Simulation summary

W3Mo (R-3m), +3.6% biaxial strain in the (11-20) plane, other dimensions held by r²SCAN => DOS near E_F (about ±0.2 eV) 0.445 states/eV per atom, average v_F 7.526 10⁵ m/s, energy relative to the unstrained structure 82.91 meV atom⁻¹, average in-plane normal stress (+ tensile, − compressive) 21.37 GPa
ordered Mg₀.₅Zn₀.₅Se (R3m), +3% axial strain along [0001] at fixed cross-section by HSE06@PBE => computed lowest direct band-gap energy E_dir 2.472 eV